Calculated properties

r2SCAN meta-GGA run on Al4PAsSb2 (R3m), neutral Al-on-Sb antisite (site 2 of 2), 32-atom cell (remark: doubtful) finished: net spin magnetisation per cell = 0.216 Bohr magnetons, largest local spin magnetic moment μ_spin = 0.026 Bohr magnetons
DFT (PBEsol) run on cubic barium tin oxide (Pm-3m), Sc on the Sn site, substituted fraction x = 1/8 (remark: doubtful) finished: net spin magnetisation per cell = 0.273 Bohr magnetons, largest local spin magnetic moment μ_spin = 0.024 Bohr magnetons
r2SCAN meta-GGA run on Na2BSO4F3 (P-1), N on the O site (site 2 of 4), 6.25% N-doped finished: net spin magnetisation per cell = 1 Bohr magnetons, largest local spin magnetic moment μ_spin = 0.521 Bohr magnetons
r2SCAN meta-GGA run on Cs2Co3S4 (C2/m), Rb on the Cs site, substituted fraction x = 1/8 finished: net spin magnetisation per cell = 35.99 Bohr magnetons, largest local spin magnetic moment μ_spin = 2.465 Bohr magnetons
BEEF-vdW run on SnZrCl6 (R-3), Al substituting for Sn, 1 in 4 finished: net spin magnetisation per cell = 0.998 Bohr magnetons, largest local spin magnetic moment μ_spin = 0.194 Bohr magnetons
B1WC run on ordered VPtS1.5Se2.5 (P1), Cr on the vanadium site (next to 3 S and 3 Se), substituted fraction x = 1/4 finished: net spin magnetisation per cell = 5 Bohr magnetons, largest local spin magnetic moment μ_spin = 2.947 Bohr magnetons
r2SCAN+rVV10 run on B4P2AsSb (Pmm2), neutral missing B atom (next to 2 As and 2 P), 32 atoms per supercell (remark: doubtful: the moment doesn't fit the electron count, so bands are partly filled on this k-mesh) finished: net spin magnetisation per cell = 1.823 Bohr magnetons, largest local spin magnetic moment μ_spin = 0.138 Bohr magnetons
OFR2 run on HfVCo4 (F-43m), Sc substituting for Hf, 1 in 4 (remark: doubtful) finished: net spin magnetisation per cell = 20.24 Bohr magnetons